Computed values

Calculations on wurtzite GaN with Ca on 4.17% of the cation sites and Sn on 4.17% of the cation sites (stress-free, one quasi-random Ga44Ca2Sn2N48 cell, lowest unconstrained path found for polarization reversal in 48 formula units) with HSE06 on r2SCAN+rVV10 geometries (remark: not checked against measurements) yield a barrier height for polarization switching of 99.5 meV per formula unit.

Calculations on the O atom (of those within 4 Å) whose 1s level changes most at an O vacancy holding one H (charge -1; with two electrons trapped on metals) in gallium zinc oxide (amorphous, 1 Ga per 2 Zn) with r2SCAN (remark: such values missed their lab check; a learned potential made the glass; some sites may ionize in a larger cell; some sites include a lasting rearrangement of the glass; most sites are probably less stable than at charge +1) yield an average of abs(C_Q) for oxygen-17 over the 6 sites where it is bound to 4 Zn of 1.86 MHz.

Calculations on Si₂Cl₆* dissociation to SiCl₂SiCl₃* + Cl* on the (110) face of Si-terminated Mo₃Si carrying 3.0 CO per nm² (A = 1.35 nm²) with harmonic transition-state theory on r2SCAN+rVV10//rev-vdW-DF2 (remark: the same calculation in rev-vdW-DF2 missed its lab check on clean surfaces' barriers; DFT didn't follow the whole path; may be too fast, as any rise to the separated fragments isn't counted) yield a base-10 logarithm of the forward reaction rate constant in s⁻¹ at 200 °C of 10.7, a base-10 logarithm of the forward reaction rate constant in s⁻¹ at 300 °C of 10.9 and a base-10 logarithm of the forward reaction rate constant in s⁻¹ at 400 °C of 11.0.

With RPBE//rev-vdW-DF2, we obtain for incoming I atom adsorbed on Rh(111) with 11.9 F per nm² already on the surface (A = 1.01 nm²) (remark: the same calculation in rev-vdW-DF2 missed its lab check on clean surfaces) an E_ads (negative if bound) of -1.39 eV and a ΔE_ads relative to the clean surface (positive = weaker adsorption) of 1.26 eV.

Calculations on an As vacancy near the As-terminated In₀.₅Ga₀.₅As(001)/Al₂O₃ interface (interface 1, upper (001) surface of In₀.₅Ga₀.₅As, As-terminated, adjoining Al₂O₃: site 6.8 Å within In₀.₅Ga₀.₅As, bonded to 2 Ga + 2 In) with TASK (remark: one site in one model; a metastable level in HSE06; the defect moves or rebonds away from this site; includes a wider rearrangement of the stack; not converged with the cell's size; the same calculation in HSE06 missed its lab check) yield a thermodynamic charge transition level ε(-2/-3) referenced to the In₀.₅Ga₀.₅As valence band maximum of 0.67 eV.

With rev-vdW-DF2, we obtain for a parallel bilayer of CdCl2 on GaSe sliding from AbbA BcA to AbbA CaB stacking (sites lettered from the bottom, anions in capitals, strained to a common lattice) (remark: not checked against measurements) a lattice constant a of 3.798 Å, a change in the electrostatic potential discontinuity, top-side minus bottom-side vacuum of 4.8 mV and a switchable 2D polarization (half the absolute change in out-of-plane dipole moment per unit area) of 0.021 pC/m.

With HSE06, we obtain for V_Ga near the SiO₂/GaN(11̄00) interface (1.5-Å depth into GaN relative to interface 2, bonded to 4 N atoms) (remark: one site in one model; the defect moves or rebonds away from this site) a net spin polarization N↑ − N↓ in charge state +3 of 0.00 μ_B and a shortest N-N distance across the vacancy in charge state +3 of 1.11 Å.

With HSE06 on r2SCAN geometries, we obtain for an O atom (bonded to 1 In, 1 Ga and 2 Zn; 3.25 Å from the defect) at an O vacancy (charge 0; the missing O was bonded to 2 In and 2 Zn; nearest metals Zn at 1.6 Å, In at 1.9 Å, In at 2.4 Å, Zn at 2.6 Å and Ga at 3.3 Å) in amorphous In-Ga-Zn oxide (In:Ga:Zn = 1:1:2) (remark: such values missed their lab check; a learned potential made the glass) a ¹⁷O quadrupolar coupling constant C_Q of 2.16 MHz.

With BEEF-vdW on rev-vdW-DF2 geometries, we obtain for an ordered monolayer of the aminosilane C8H21NSi (O-H* + R-SiMe2(NMe2) → O-SiMe2R* + HNMe2, R = butyl) on hydroxylated rutile SnO2(110), with 4.7 terminal OH and 4.7 bridging OH per nm² (3.11 molecules per nm², 2 per cell) (remark: this kind of calculation missed its lab check; sensitive to the slab's thickness; such changes were mostly too negative) a work function shift ΔΦ on coating (vacuum-level step, excluding band bending) of -0.40 eV.

With r2SCAN+rVV10, we obtain for wurtzite GaN with Mg on 18.8% of the cation sites and compensating vacancies on 6.25% of the N sites (zero external stress, single Ga₃₉Mg₉N₄₅ SQS cell, concerted ferroelectric switching via layered hexagonal geometry) (remark: not checked against measurements; a structure wasn't relaxed in its final electronic state; a structure has almost no gap, so the k-mesh may be too coarse) a barrier height for polarization switching of 317.6 meV per formula unit and a relative energy of the reversed state (initial state = 0, dopants not redistributed) of 4.7 meV per formula unit.

With r2SCAN, we obtain for one additional C atom incorporated in an amorphous Ti₃₅Si₂₂N₄₃ matrix (in one cell, at the highest saddle of the easiest endless path, with nearby atoms Si 1.79, Si 1.94, Ti 1.94 Å away) (remark: a learned potential made the glass) a magnitude of the imaginary mode of C in a rigid host, lowest of three modes of 79 cm-1, a frequency of the second-lowest of the three carbon vibrational modes with the host held fixed of 492 cm-1 and a ν_max of the three C modes (host fixed) of 905 cm-1.

With HSE06, we obtain for self-trapped holes (a peroxide at charge +2) in amorphous InGaZnO4 (cooled at 270 K/ps) (within a few Å of an O atom contributing to the VBM, initially fourfold coordinated by Zn (1.94, 1.99, 2.00 Å) and In (2.22 Å)) (remark: a learned potential made the glass; not checked against measurements, and a related check on crystals missed; a single hole may be bound too weakly; one site in one model; includes a lasting rearrangement of the glass) an E_CBM - E(+/2+) of 1.00 eV, a donor ionization energy (0/+) of 1.57 eV, an E(+/2+) - E_VBM of 1.61 eV and an E(0/+) - E_VBM of 1.04 eV.

Calculations on the band of the bend of OH bonded to Hf and Si (one mode per cell) at the reacting site after the step O-HfCl3* + MeOH → O-HfCl2(OMe)* + HCl (earlier: HfCl4 binds at O-H and loses Cl as HCl) on (101) surface of α-cristobalite SiO₂ with 4.9 Q³ silanols/nm² (simulation cell of 1.6 nm²) with r2SCAN+rVV10 (remark: the product may have lower forms) yield an assigned motion's contribution to the vibrational band of 69 %.

Calculations on Ca diffusing by the vacancy mechanism in Al (Fm3̄m, no. 225) (substituting for Al, as a complex with a vacant Al site) with r2SCAN yield a μ(Ca) at the transition state of 0 μ_B, a relaxation volume at the saddle point of 16.6 Å3 and a minimum Ca-Al distance at the transition state of 2.89 Å.

Calculations on intact adsorbed B2H6 on pristine β-Si₃N₄(0001) (adsorption density 0.67 nm⁻²) with r2SCAN on r2SCAN+rVV10 geometries (remark: the surface is metastable, as it has a lower form; at best metastable, as a reacted form is lower) yield a ΔE_vac relative to the adsorbate-free surface of -0.43 eV.

With PBEsol on HSE06 geometries, we obtain for B_Al–Nᵢ in AlN (charge +2, spin 1/2, about Cs symmetry, nucleus: B with 3 N at 1.45 to 1.47 Å, part of the defect, 1.45 Å from the atom with the most spin) a ¹¹B Fermi contact term A_iso of -15.5 MHz, a ¹¹B anisotropic hyperfine constant b (A∥ = a + 2b) of 2.20 MHz, a ¹¹B quadrupolar coupling constant C_Q of 4.00 MHz and a ∫(ρ↑ − ρ↓) dV over the atom's Voronoi cell of -0.005 electrons.

With PBE0-D4//rev-vdW-DF2, we obtain for gaseous Ga2(C2H6NO)2(Et)4 in the saturated vapor over solid Ga2(C2H6NO)2(Et)4 (C2H6NO has SMILES NCC[O-]) (molecular crystal, space group P21/c, Z = 2 in the primitive cell, hypothetical structure based on the Al analogue) (remark: the same calculation in rev-vdW-DF2 missed its lab check on differences between like compounds; melting and decomposition are ignored; this method overstates metal-organics' vapor pressures, on average over tenfold; the molecule's bonding changes as it leaves the crystal) a mole fraction at T(P_vap = 1 Torr) of 0.94.

Calculations on Mn_Si in 3C-SiC (total magnetic moment 4 μB for q = -1 and 5 μB for q = -2) with r2SCAN (remark: one charge would lose its carrier to a band; this method missed its lab check) yield an E(2-/-) - E_VBM of 1.97 eV and an E_CBM - E(2-/-) of -0.25 eV.

With r2SCAN + transition-state theory with a kT/h prefactor, we obtain for a regular C-C bond near the interface of SiO2 on the polar faces of 4H-SiC (model 4) (1.1 Å into the 4H-SiC from interface 1, the Si face, (0001), of 4H-SiC against SiO2, total charge +1, reaction: among the atoms of C-H-C, a step that breaks C-H and forms C-C and O-H) (remark: one path at one site in one model; a more direct path may be much lower; not checked against measurements) a log10 k_f (k_f in s⁻¹, ZPE-corrected) at 125 °C of -3.5 and a log10 k_f (k_f in s⁻¹, ZPE-corrected) at 400 °C of 3.4.

With PBE0-D3(BJ)/SMD//B3LYP-D4, we obtain for the breaking of the silicon–nitrogen bond of Si(CH₃)₃-NHSiH₃, a cluster mimicking SiCN, by the F⁻ anion with the NH₄⁺ cation in water (explicit solvation by 3 extra waters, 1 molar etchant in preassociated form, associative channel) (remark: this method missed its lab check) a Gibbs free energy of the reactant complex relative to the separated reactants at 25 °C of 20.2 kJ mol⁻¹, a G_rel of the 1st TS (forming Si–F bond, 25 °C, zero at separated reactants) of 76.4 kJ mol⁻¹, a ΔG of the adduct intermediate with respect to the separate reactants at 25 °C of 52.3 kJ mol⁻¹ and a relative Gibbs energy of the post-reaction complex (25 °C, separated reactants as zero) of 7.0 kJ mol⁻¹.

With RPBE, we obtain for interstitial B at the Σ9 (221)[1-10] symmetric tilt grain boundary in CsCl-type NiAl (uniaxial tensile strain along the GB normal at 0 K with fixed transverse dimensions, one boron atom per 0.25 nm² of GB, bicrystal of 56 sites, 4.0 Å wide at its narrowest, 14 Å between GBs) (remark: not checked against measurements; a lower structure of the boundary may exist) a last normal stress before it first gives way of 14.8 GPa.

With harmonic transition-state theory on optB88-vdW//rev-vdW-DF2, we obtain for the reaction ZrF4* → ZrF3* + F* on Si-terminated ZrSi2(021) (axes c < a < b) (remark: the same calculation in rev-vdW-DF2 missed its lab check on barriers; an earlier saddle may be higher; only an estimate, as no saddle converged) a base-10 logarithm of the forward reaction rate constant in s⁻¹ at 200 °C of 8.7, a base-10 logarithm of the forward reaction rate constant in s⁻¹ at 300 °C of 9.7, a base-10 logarithm of the forward reaction rate constant in s⁻¹ at 400 °C of 10.3, a log10 of the reverse rate coefficient in s⁻¹ per surface site at 300 °C, for unit coverages of the reacting species of 8.2 and a common logarithm of the reaction probability per molecule striking the surface from the gas at 300 °C of 0.0.

With r2SCAN, we obtain for 2H-CdSe (P6₃mc) with I substituting for 1.39% of the Se, 2.4×10²⁰ cm⁻³ (periodic dopant array, charge state q = 0, cell fixed to the undoped r2SCAN+rVV10 lattice, no SOC) (remark: not checked against measurements) a doped-to-undoped band velocity ratio at the Fermi surface, corrected for supercell band folding of 1, an unfolded-band spectral weight at k_F of 99 %, an I character of the band at the Fermi surface of 0.6 % and a replaced-atom character of the undoped band at the Fermi surface of 0.7 %.

With LAK ΔSCF on r2SCAN geometries, we obtain for an O atom (of a hydroxyl; neighbours In at 2.26 Å (which has 6 O), Zn at 2.34 Å (5 O), Zn at 2.42 Å (5 O), In at 2.64 Å (6 O); H at 0.968 Å; 0.97 Å from the defect) at interstitial H (charge -1; as a hydroxyl; nearest metals In at 2.5 Å, Zn at 2.6 Å, In at 2.7 Å, In at 2.7 Å and Zn at 2.8 Å) in In-Ga-Zn oxide (amorphous, 1:2:1 metal atomic ratio) (remark: a learned potential made the glass; it may ionize in a larger cell; metals trap two of the electrons, and in HSE06 such forms are almost never as stable as charge +1; includes a lasting rearrangement of the glass; without the cell's charged background, about 0.2 eV higher per unit of positive charge) an O 1s binding energy relative to the average for oxygen in the defect-free film of 0.11 eV.